Relaxed structures from a DFT study of Mg on Zr's site in ZrO2 (P21/c)

They can include metastable forms and reference structures, such as a clean host or a free molecule. Learned potentials proposed many of the starting structures, and made any amorphous part.

A periodic cell (MgO96Zr47, charge +2, net moment 2 μB), relaxed in HSE06:
144
Lattice="-4.2917 -10.4497 -5.2508 4.2917 -10.4497 5.2508 -11.1685 5.2249 5.2802" pbc="T T T"
Zr -3.488 -10.324 -3.703
O -4.981 -9.134 -2.733
O -4.494 -11.795 -2.461
O -4.5 -6.59 -2.509
O -7.763 -9.545 -1.864
O -2.618 -9.509 -1.9
O -2.601 -4.307 -1.885
O -2.616 -14.785 -1.827
Zr -6.087 -10.664 -1.505
Zr -6.072 -5.478 -1.535
Zr -3.814 -13.298 -1.056
Zr -8.97 -8.067 -1.093
Zr -3.823 -8.06 -1.095
O -2.092 -17.419 -0.814
O -7.277 -12.147 -0.767
O -2.129 -12.138 -0.791
O -12.452 -6.92 -0.759
O -7.281 -6.913 -0.756
O -2.122 -6.919 -0.757
O -5.385 -14.425 -0.099
O -0.213 -14.383 -0.132
O -10.539 -9.167 -0.105
O -5.382 -9.18 -0.115
O -0.234 -9.183 -0.111
O -5.366 -3.957 -0.148
O -0.257 -3.969 -0.111
O -10.538 -3.93 -0.085
O -0.075 -19.575 -0.039
O -4.948 -11.729 0.145
O -10.097 -6.487 0.144
O -4.934 -6.488 0.13
O 0.092 -1.335 0.15
O -2.997 -3.414 0.636
O -3.047 -13.976 0.791
O -8.176 -8.765 0.757
O -3.039 -8.747 0.784
O -13.219 -3.595 0.812
O -8.183 -3.541 0.791
Zr -1.319 -18.097 1.085
Zr -6.51 -12.843 1.128
Zr -1.375 -12.827 1.091
Zr -11.663 -7.614 1.116
Zr -6.494 -7.607 1.117
Zr -1.358 -7.601 1.105
Zr -6.488 -2.392 1.113
Zr -11.502 -2.326 1.149
Zr -1.282 -2.475 1.206
Zr -4.251 -15.465 1.548
Zr 0.929 -15.468 1.5
Zr -9.397 -10.199 1.536
Zr -4.268 -10.225 1.532
Zr 0.827 -10.245 1.512
Zr -4.232 -4.966 1.496
Zr 0.938 -5.022 1.524
Zr -4.238 0.2 1.519
Zr -9.392 -5.01 1.562
O -2.545 -16.605 1.834
O -2.584 -11.348 1.841
O -12.875 -6.102 1.838
O -2.538 -6.088 1.826
O -2.508 -0.924 1.783
O -7.715 -11.364 1.885
O -7.741 -6.202 1.94
O -7.684 -0.908 1.872
O -5.807 -14.332 2.531
O -0.652 -14.339 2.48
O -10.968 -9.1 2.525
O -5.814 -9.085 2.522
O -0.6 -9.11 2.524
O -10.937 -3.865 2.543
O -5.801 -3.885 2.494
O -0.636 -3.879 2.538
O -5.808 1.338 2.514
O -0.314 -11.789 2.728
O -5.356 -17.016 2.765
O -10.502 -11.755 2.767
O -5.374 -11.782 2.778
O -10.544 -6.554 2.78
O -0.23 -6.555 2.764
O -5.347 -6.533 2.753
O -10.484 -1.334 2.792
O -5.353 -1.342 2.755
O -3.436 -4.25 3.344
O -3.461 -14.764 3.405
O -8.587 -9.453 3.382
O -3.479 -9.519 3.415
O 1.823 -9.538 3.363
O -8.609 -4.296 3.427
O -8.627 0.924 3.448
O -8.617 -14.755 3.492
O 2.159 -11.919 3.617
Zr -6.932 -10.651 3.741
Zr -1.816 -10.666 3.743
Zr -12.095 -5.43 3.732
Zr -1.791 -5.439 3.74
Zr -6.921 -15.9 3.76
Zr -12.072 -10.652 3.751
Zr -6.925 -5.443 3.765
Zr -12.082 -0.237 3.766
Zr -6.926 -0.22 3.755
Zr 0.401 -13.307 4.042
Zr -9.825 -13.231 4.123
Zr -4.668 -13.292 4.155
Zr -9.824 -8.048 4.196
Zr -4.674 -8.032 4.154
Zr 0.444 -8.005 4.191
Zr -9.817 -2.846 4.198
Zr -4.677 -2.829 4.164
Zr -9.878 2.426 4.167
O -2.975 -12.156 4.488
O -8.115 -12.117 4.534
O -2.973 -6.907 4.483
O -8.132 -1.72 4.513
O -8.222 -6.773 4.715
O -1.091 -9.182 5.136
O -6.236 -3.957 5.141
O -6.243 -9.144 5.165
O -10.933 -11.711 5.387
O -5.743 -11.684 5.405
O -0.612 -11.733 5.353
O -10.97 -6.488 5.409
O -5.785 -6.502 5.378
O -0.62 -6.521 5.385
O -10.938 -1.288 5.415
O -5.79 -1.264 5.39
O -8.991 -8.857 5.995
O 1.269 -8.782 5.985
O -3.898 -8.726 6.048
O -3.903 -3.535 6.045
O -9.028 -3.622 6.117
O -9.092 1.727 6.071
Zr -7.294 -7.675 6.395
Zr -2.202 -7.616 6.384
Zr -7.325 -2.395 6.382
Zr -5.059 -10.201 6.819
Zr -5.116 -5.023 6.813
O -8.578 -11.465 7.15
O -3.397 -6.122 7.128
O -8.55 -0.915 7.116
O -8.901 -6.566 7.471
O -6.671 -9.14 7.797
O -6.612 -3.831 7.771
O -6.246 -6.567 7.961
Mg -7.527 -5.267 9.053

A periodic cell (MgO96Zr47, charge +1, net moment 1 μB), relaxed in HSE06:
144
Lattice="-4.2917 -10.4497 -5.2508 4.2917 -10.4497 5.2508 -11.1685 5.2249 5.2802" pbc="T T T"
Zr -3.394 -10.221 -3.752
O -4.952 -9.121 -2.745
O -4.49 -11.8 -2.462
O -4.497 -6.582 -2.507
O -7.751 -9.54 -1.872
O -2.614 -9.535 -1.855
O -2.61 -4.304 -1.868
O -2.608 -14.783 -1.836
Zr -6.06 -10.665 -1.525
Zr -6.072 -5.477 -1.536
Zr -3.808 -13.295 -1.072
Zr -8.969 -8.073 -1.091
Zr -3.814 -8.062 -1.102
O -2.109 -17.406 -0.812
O -2.121 -12.156 -0.78
O -7.267 -12.141 -0.783
O -12.447 -6.919 -0.759
O -7.279 -6.915 -0.755
O -2.111 -6.928 -0.771
O -0.152 -19.582 -0.082
O -5.381 -14.424 -0.112
O -0.212 -14.379 -0.134
O -10.533 -9.181 -0.108
O -5.376 -9.18 -0.123
O -0.23 -9.178 -0.111
O -10.518 -3.955 -0.101
O -5.36 -3.954 -0.147
O -0.248 -3.953 -0.118
O -4.942 -11.726 0.143
O -10.093 -6.503 0.147
O -4.931 -6.483 0.128
O -2.985 -3.395 0.646
O -3.049 -13.979 0.793
O -8.175 -8.769 0.761
O -3.045 -8.732 0.796
O -8.172 -3.55 0.79
O -13.297 -3.545 0.803
Zr -1.313 -18.098 1.077
Zr -6.504 -12.841 1.116
Zr -1.375 -12.834 1.092
Zr -11.658 -7.617 1.123
Zr -6.49 -7.606 1.115
Zr -1.354 -7.599 1.1
Zr -11.636 -2.395 1.131
Zr -6.49 -2.393 1.111
Zr -1.243 -2.439 1.201
Zr -4.249 -15.465 1.549
Zr 0.93 -15.464 1.504
Zr -9.395 -10.214 1.541
Zr -4.266 -10.223 1.529
Zr 0.822 -10.242 1.509
Zr -4.22 -4.955 1.487
Zr 0.946 -5.018 1.52
Zr -4.235 0.204 1.519
Zr -9.399 -5.01 1.554
O -2.547 -16.607 1.839
O -2.58 -11.345 1.839
O -2.531 -6.079 1.814
O -2.501 -0.91 1.769
O -7.706 -11.367 1.876
O -7.736 -6.2 1.934
O -12.86 -6.141 1.868
O -7.694 -0.921 1.872
O -5.805 -14.33 2.519
O -0.655 -14.335 2.486
O -10.963 -9.109 2.524
O -5.812 -9.086 2.52
O -0.609 -9.107 2.52
O -10.952 -3.895 2.536
O -5.794 -3.883 2.49
O -0.63 -3.881 2.526
O -5.809 1.334 2.513
O -0.309 -11.785 2.731
O -5.343 -6.535 2.747
O -5.357 -17.021 2.766
O -10.5 -11.77 2.776
O -5.369 -11.782 2.775
O -10.52 -6.567 2.784
O -0.232 -6.555 2.763
O -10.506 -1.361 2.793
O -5.355 -1.338 2.753
O -3.435 -4.255 3.341
O -8.604 -14.764 3.42
O -3.463 -14.765 3.407
O -8.586 -9.464 3.39
O -3.482 -9.527 3.414
O 1.81 -9.526 3.355
O -8.608 -4.292 3.42
O -8.633 0.911 3.44
O 2.167 -11.93 3.622
Zr -6.928 -10.669 3.748
Zr -1.817 -10.669 3.743
Zr -12.091 -5.447 3.734
Zr -1.789 -5.437 3.736
Zr -6.925 -15.902 3.751
Zr -12.06 -10.664 3.751
Zr -6.922 -5.444 3.757
Zr -12.077 -0.231 3.758
Zr -6.937 -0.225 3.754
Zr 0.411 -13.301 4.05
Zr -9.813 -13.287 4.176
Zr -4.682 -13.293 4.165
Zr -9.819 -8.052 4.195
Zr -4.677 -8.039 4.153
Zr 0.438 -7.997 4.192
Zr -9.823 -2.843 4.184
Zr -4.672 -2.825 4.157
Zr -9.873 2.43 4.161
O -2.98 -12.154 4.49
O -8.128 -12.122 4.512
O -2.971 -6.918 4.469
O -8.133 -1.725 4.516
O -8.216 -6.772 4.708
O -1.095 -9.184 5.133
O -6.231 -3.959 5.133
O -6.25 -9.156 5.162
O -10.952 -11.7 5.393
O -5.779 -11.714 5.404
O -0.614 -11.729 5.354
O -10.968 -6.487 5.411
O -5.783 -6.511 5.365
O -0.629 -6.52 5.385
O -10.935 -1.282 5.417
O -5.787 -1.274 5.392
O -11.032 3.909 5.424
O -9 -8.832 6.004
O 1.259 -8.774 5.983
O -3.906 -8.749 6.043
O -3.889 -3.538 6.016
O -9.027 -3.626 6.123
O -9.076 1.71 6.058
Zr -7.29 -7.675 6.392
Zr -2.212 -7.629 6.38
Zr -7.319 -2.403 6.394
Zr -5.089 -10.24 6.81
Zr -5.109 -5.016 6.803
O -8.557 -11.383 7.145
O -3.395 -6.14 7.112
O -8.55 -0.925 7.119
O -8.888 -6.55 7.475
O -6.67 -9.143 7.792
O -6.615 -3.85 7.761
O -6.239 -6.577 7.948
Mg -7.537 -5.275 9.036

A periodic cell (MgO96Zr47), relaxed in HSE06:
144
Lattice="-4.2917 -10.4497 -5.2508 4.2917 -10.4497 5.2508 -11.1685 5.2249 5.2802" pbc="T T T"
Zr -3.397 -10.226 -3.754
O -4.948 -9.124 -2.74
O -4.49 -11.803 -2.453
O -4.502 -6.585 -2.504
O -7.758 -9.551 -1.853
O -2.598 -14.769 -1.844
O -2.613 -9.54 -1.849
O -2.64 -4.369 -1.846
Zr -6.059 -10.664 -1.521
Zr -6.07 -5.467 -1.528
Zr -3.798 -13.295 -1.068
Zr -8.968 -8.073 -1.089
Zr -3.814 -8.067 -1.102
O -2.105 -17.358 -0.767
O -7.264 -12.144 -0.783
O -2.116 -12.146 -0.772
O -12.452 -6.912 -0.755
O -7.276 -6.917 -0.754
O -2.107 -6.943 -0.784
O -0.177 -19.585 -0.088
O -5.377 -14.406 -0.117
O -0.212 -14.381 -0.13
O -10.533 -9.18 -0.109
O -5.386 -9.178 -0.121
O -0.229 -9.159 -0.115
O -10.517 -3.956 -0.105
O -5.356 -3.952 -0.139
O -0.251 -3.954 -0.117
O -4.941 -11.719 0.148
O -10.096 -6.505 0.149
O -4.928 -6.482 0.131
O -2.981 -3.391 0.652
O -3.04 -13.976 0.792
O -8.181 -8.762 0.772
O -3.062 -8.726 0.799
O -13.307 -3.549 0.8
O -8.171 -3.546 0.786
Zr -1.319 -18.084 1.088
Zr -6.504 -12.841 1.116
Zr -1.356 -12.817 1.098
Zr -11.665 -7.614 1.127
Zr -6.487 -7.607 1.116
Zr -1.354 -7.602 1.095
Zr -11.636 -2.396 1.124
Zr -6.483 -2.389 1.108
Zr -1.237 -2.438 1.205
Zr -4.246 -15.463 1.54
Zr 0.929 -15.469 1.509
Zr -9.401 -10.213 1.547
Zr -4.265 -10.224 1.536
Zr -9.396 -5.008 1.547
Zr -4.211 -4.952 1.49
Zr 0.943 -5.021 1.519
Zr -4.229 0.213 1.516
Zr 0.855 -10.179 1.584
O -2.584 -11.351 1.846
O -2.523 -6.075 1.812
O -2.494 -0.904 1.77
O -2.544 -16.589 1.857
O -7.706 -11.359 1.874
O -7.732 -6.198 1.926
O -12.858 -6.14 1.877
O -7.692 -0.914 1.865
O -5.803 -14.329 2.515
O -0.652 -14.328 2.489
O -10.963 -9.101 2.523
O -5.818 -9.087 2.523
O -0.699 -9.112 2.487
O -10.95 -3.896 2.53
O -5.787 -3.881 2.49
O -0.625 -3.886 2.526
O -5.804 1.34 2.51
O -0.297 -11.786 2.745
O -5.344 -6.536 2.748
O -5.355 -17.019 2.774
O -10.503 -11.77 2.779
O -5.373 -11.783 2.776
O -10.516 -6.561 2.791
O -0.218 -6.569 2.757
O -10.505 -1.357 2.782
O -5.356 -1.338 2.755
O 1.667 -9.476 3.347
O -3.429 -4.261 3.348
O -8.605 -14.76 3.417
O -3.464 -14.762 3.416
O -8.597 -9.471 3.409
O -3.495 -9.541 3.425
O -8.593 -4.286 3.389
O -8.635 0.924 3.434
O 2.248 -12.1 3.617
Zr -6.927 -15.904 3.747
Zr -1.805 -10.662 3.745
Zr -1.767 -5.453 3.742
Zr -6.937 -0.217 3.749
Zr -12.06 -10.667 3.76
Zr -6.934 -10.67 3.752
Zr -12.079 -5.439 3.754
Zr -6.919 -5.444 3.753
Zr -12.074 -0.236 3.758
Zr 0.434 -13.3 4.046
Zr 0.508 -8.072 4.148
Zr -9.829 -13.298 4.174
Zr -4.677 -13.29 4.163
Zr -9.825 -8.039 4.208
Zr -4.678 -8.042 4.16
Zr -9.815 -2.853 4.177
Zr -4.667 -2.829 4.157
Zr -9.89 2.448 4.161
O -2.977 -12.153 4.491
O -8.128 -12.134 4.503
O -2.975 -6.921 4.461
O -8.133 -1.704 4.504
O -8.205 -6.779 4.696
O -1.084 -9.185 5.131
O -6.224 -3.961 5.127
O -6.254 -9.158 5.169
O -10.932 -11.703 5.399
O -5.782 -11.713 5.401
O -0.612 -11.729 5.36
O -10.959 -6.477 5.426
O -5.783 -6.51 5.367
O -0.652 -6.488 5.397
O -10.935 -1.274 5.408
O -5.789 -1.273 5.395
O -11.02 3.903 5.445
O -9.013 -8.809 6.034
O -3.903 -8.745 6.041
O 1.252 -8.741 6.035
O -9 -3.631 6.027
O -3.89 -3.533 6.022
O -9.074 1.706 6.054
Zr -7.297 -7.662 6.406
Zr -2.194 -7.619 6.368
Zr -7.332 -2.405 6.382
Zr -5.09 -10.232 6.811
Zr -5.116 -5.02 6.811
O -8.55 -11.382 7.131
O -3.391 -6.137 7.11
O -8.558 -0.938 7.128
O -8.847 -6.504 7.491
O -6.678 -9.139 7.795
O -6.631 -3.85 7.755
O -6.224 -6.572 7.945
Mg -7.709 -5.205 9.001

A periodic cell (MgO96Zr47, charge -1, net moment 1 μB), relaxed in HSE06:
144
Lattice="-4.2917 -10.4497 -5.2508 4.2917 -10.4497 5.2508 -11.1685 5.2249 5.2802" pbc="T T T"
Zr -3.4 -10.243 -3.765
O -4.957 -9.125 -2.744
O -4.516 -11.8 -2.461
O -4.491 -6.58 -2.505
O -2.592 -4.245 -1.852
O -2.613 -14.774 -1.836
O -7.777 -9.568 -1.837
O -2.617 -9.546 -1.847
Zr -6.062 -10.668 -1.516
Zr -6.077 -5.48 -1.536
Zr -3.812 -13.292 -1.083
Zr -8.977 -8.07 -1.09
Zr -3.809 -8.068 -1.107
O -2.098 -17.386 -0.79
O -7.259 -12.166 -0.797
O -2.118 -12.153 -0.783
O -7.261 -6.959 -0.787
O -12.407 -6.933 -0.769
O -2.118 -6.916 -0.787
O -0.194 -19.622 -0.106
O -5.379 -14.406 -0.12
O -0.233 -14.4 -0.126
O -10.533 -9.184 -0.11
O -5.384 -9.185 -0.123
O -0.226 -9.167 -0.136
O -10.522 -3.958 -0.11
O -5.398 -3.967 -0.128
O -0.254 -3.945 -0.13
O -4.94 -11.72 0.145
O -10.076 -6.501 0.141
O -4.933 -6.495 0.127
O -3.046 -13.965 0.797
O -8.199 -8.743 0.797
O -3.055 -8.737 0.788
O -13.325 -3.537 0.805
O -8.2 -3.506 0.808
O -3.044 -3.511 0.759
Zr -1.317 -18.101 1.076
Zr -6.506 -12.849 1.111
Zr -1.339 -12.83 1.093
Zr -11.657 -7.615 1.119
Zr -6.493 -7.615 1.111
Zr -1.335 -7.622 1.099
Zr -11.654 -2.388 1.118
Zr -6.503 -2.381 1.119
Zr -1.282 -2.405 1.145
Zr -4.243 -15.462 1.532
Zr 0.911 -15.444 1.509
Zr -9.403 -10.229 1.546
Zr -4.255 -10.228 1.533
Zr -9.403 -5.004 1.54
Zr -4.23 -4.998 1.527
Zr 0.929 -5.004 1.516
Zr -4.247 0.225 1.522
Zr 0.946 -10.229 1.551
O -2.534 -16.583 1.836
O -7.692 -11.352 1.849
O -2.553 -11.352 1.838
O -7.687 -6.122 1.838
O -2.536 -6.128 1.842
O -7.697 -0.889 1.843
O -2.526 -0.904 1.781
O -12.835 -6.128 1.867
O -5.802 -14.33 2.51
O -0.667 -14.35 2.504
O -10.962 -9.097 2.524
O -5.816 -9.103 2.508
O -0.706 -9.118 2.49
O -10.958 -3.878 2.52
O -5.801 -3.879 2.502
O -0.644 -3.89 2.51
O -5.812 1.347 2.51
O -0.231 -11.817 2.75
O -0.206 -6.576 2.747
O -5.35 -17.02 2.766
O -10.507 -11.768 2.777
O -5.365 -11.792 2.771
O -10.505 -6.558 2.772
O -5.357 -6.567 2.756
O -10.52 -1.334 2.776
O -5.368 -1.338 2.756
O -8.609 -14.766 3.428
O -3.481 -14.786 3.429
O -3.493 -9.557 3.425
O -8.629 -9.544 3.424
O 1.625 -9.525 3.392
O -8.627 -4.322 3.424
O -3.468 -4.32 3.409
O -8.644 0.918 3.427
Zr -6.921 -15.897 3.739
Zr -1.775 -10.661 3.72
Zr -1.767 -5.462 3.735
Zr -12.077 -5.441 3.749
Zr -6.921 -5.45 3.738
Zr -6.946 -0.209 3.738
Zr -12.071 -10.675 3.757
Zr -6.931 -10.678 3.752
Zr -12.071 -0.215 3.754
Zr 0.391 -13.325 4.142
Zr 0.493 -8.087 4.135
Zr -9.85 -13.314 4.173
Zr -4.675 -13.283 4.163
Zr -9.824 -8.053 4.174
Zr -4.691 -8.061 4.166
Zr -9.827 -2.837 4.171
Zr -4.679 -2.839 4.162
Zr -9.871 2.459 4.163
O -8.128 -12.154 4.493
O -2.959 -12.168 4.471
O 2.173 -12.07 4.455
O -8.117 -6.936 4.469
O -2.973 -6.942 4.465
O -8.123 -1.706 4.472
O -6.236 -9.19 5.141
O -1.093 -9.192 5.134
O -6.244 -3.958 5.128
O -10.934 -11.707 5.4
O -5.788 -11.725 5.399
O -0.619 -11.733 5.372
O -10.955 -6.496 5.395
O -5.792 -6.493 5.379
O -0.653 -6.485 5.388
O -10.941 -1.261 5.398
O -5.787 -1.271 5.39
O -10.882 3.852 5.508
O -9.06 -8.753 6.044
O -9.052 -3.511 6.048
O -3.91 -3.516 6.04
O -3.911 -8.731 6.05
O 1.233 -8.727 6.052
O -9.049 1.691 6.057
Zr -7.365 -7.573 6.406
Zr -2.203 -7.609 6.361
Zr -7.339 -2.391 6.375
Zr -5.12 -10.207 6.799
Zr -5.134 -5.019 6.817
O -8.566 -11.351 7.128
O -8.584 -6.159 7.092
O -3.383 -6.117 7.098
O -8.55 -0.906 7.115
O -6.634 -3.83 7.748
O -6.692 -9.1 7.778
O -6.177 -6.559 7.999
Mg -7.78 -5.264 8.859

A periodic cell (MgO96Zr47, charge -2), relaxed in HSE06:
144
Lattice="-4.2917 -10.4497 -5.2508 4.2917 -10.4497 5.2508 -11.1685 5.2249 5.2802" pbc="T T T"
Zr -3.398 -10.244 -3.756
O -4.955 -9.116 -2.73
O -4.507 -11.779 -2.471
O -4.487 -6.581 -2.502
O -2.612 -14.765 -1.839
O -2.612 -9.551 -1.839
O -7.776 -9.549 -1.816
O -2.62 -4.349 -1.833
Zr -6.063 -10.674 -1.511
Zr -6.04 -5.438 -1.526
Zr -3.82 -13.282 -1.104
Zr -8.963 -8.055 -1.085
Zr -3.807 -8.07 -1.103
O -2.1 -17.38 -0.784
O -7.266 -12.165 -0.773
O -2.113 -12.156 -0.787
O -12.392 -6.944 -0.777
O -7.249 -6.936 -0.782
O -2.1 -6.948 -0.792
O -0.205 -19.623 -0.088
O -5.38 -14.395 -0.124
O -0.23 -14.404 -0.133
O -10.521 -9.183 -0.11
O -5.382 -9.178 -0.111
O -0.22 -9.177 -0.132
O -10.518 -3.96 -0.111
O -0.221 -3.971 -0.131
O -5.373 -3.949 -0.115
O -4.937 -11.718 0.145
O -10.069 -6.495 0.145
O -4.919 -6.492 0.128
O -3.046 -13.96 0.79
O -8.197 -8.729 0.811
O -3.054 -8.74 0.795
O -13.324 -3.538 0.807
O -8.196 -3.506 0.809
O -3.042 -3.517 0.807
Zr -1.316 -18.097 1.087
Zr -6.505 -12.851 1.115
Zr -1.331 -12.837 1.104
Zr -11.652 -7.615 1.117
Zr -6.486 -7.611 1.109
Zr -1.332 -7.622 1.103
Zr -11.652 -2.393 1.114
Zr -6.481 -2.387 1.109
Zr -1.326 -2.349 1.061
Zr -4.228 -15.457 1.531
Zr 0.911 -15.451 1.519
Zr -9.401 -10.228 1.549
Zr -4.25 -10.229 1.54
Zr -9.397 -5.002 1.543
Zr -4.24 -4.993 1.525
Zr 0.914 -4.989 1.514
Zr -4.242 0.23 1.533
Zr 0.95 -10.227 1.553
O -2.522 -16.568 1.839
O -2.549 -11.358 1.844
O -7.681 -6.115 1.841
O -2.533 -6.125 1.836
O -7.688 -0.889 1.841
O -7.687 -11.344 1.85
O -12.82 -6.122 1.865
O -2.543 -0.89 1.858
O -5.795 -14.332 2.511
O -0.65 -14.337 2.489
O -10.956 -9.095 2.522
O -5.813 -9.104 2.513
O -0.709 -9.108 2.494
O -10.954 -3.879 2.521
O -5.806 -3.881 2.513
O -0.646 -3.879 2.5
O -5.808 1.352 2.51
O -0.201 -6.571 2.748
O -5.344 -17.017 2.766
O -10.507 -11.766 2.783
O -5.364 -11.795 2.772
O -0.215 -11.792 2.752
O -10.496 -6.56 2.776
O -5.356 -6.57 2.756
O -10.507 -1.34 2.773
O -5.364 -1.342 2.766
O -8.612 -14.776 3.438
O -3.468 -14.774 3.429
O -8.632 -9.554 3.437
O -3.489 -9.559 3.43
O 1.625 -9.521 3.392
O -8.627 -4.329 3.434
O -3.479 -4.33 3.426
O -8.639 0.915 3.426
Zr -6.92 -15.899 3.737
Zr -1.761 -10.666 3.728
Zr -6.919 -5.453 3.743
Zr -1.761 -5.447 3.726
Zr -6.941 -0.211 3.737
Zr -12.075 -10.674 3.756
Zr -6.931 -10.682 3.756
Zr -12.073 -5.447 3.754
Zr -12.068 -0.223 3.754
Zr 0.497 -8.087 4.133
Zr -9.865 -13.326 4.178
Zr -4.669 -13.283 4.166
Zr 0.551 -13.247 4.167
Zr -9.824 -8.054 4.179
Zr -4.684 -8.062 4.168
Zr -9.824 -2.834 4.175
Zr -4.679 -2.842 4.173
Zr -9.874 2.454 4.164
O -8.124 -12.168 4.482
O -2.964 -12.162 4.473
O 2.21 -12.186 4.478
O -8.106 -6.953 4.459
O -2.965 -6.942 4.461
O -8.116 -1.708 4.471
O -6.232 -9.193 5.144
O -1.09 -9.179 5.132
O -6.246 -3.96 5.138
O -10.935 -11.715 5.403
O -5.785 -11.726 5.398
O -0.634 -11.71 5.388
O -10.951 -6.503 5.397
O -5.788 -6.493 5.377
O -0.649 -6.472 5.388
O -10.937 -1.273 5.402
O -5.787 -1.27 5.4
O -10.841 3.875 5.492
O -9.066 -8.742 6.064
O -3.907 -8.728 6.052
O 1.234 -8.722 6.058
O -9.056 -3.494 6.053
O -3.913 -3.514 6.057
O -9.037 1.694 6.059
Zr -7.364 -7.573 6.41
Zr -2.197 -7.603 6.358
Zr -7.343 -2.391 6.388
Zr -5.112 -10.212 6.802
Zr -5.147 -5.02 6.83
O -8.549 -11.357 7.11
O -8.569 -6.132 7.054
O -3.381 -6.113 7.096
O -8.55 -0.9 7.117
O -6.692 -9.108 7.778
O -6.632 -3.828 7.757
O -6.172 -6.572 7.991
Mg -7.851 -5.388 8.935
